Calculated properties

formula; symmetry; method; minimum vertical gap E_g,dir in qsGW [eV]
strontium thiocyanate; No. 12; QSGW; 6.94
Cs3RhClF5; No. 8; QSGW; 7.38
NaPH2S4; No. 43; QSGW; 5.36
KIrTe2; No. 166; QSGW; 1.83
MgBe2As2; No. 164; QSGW; 3.65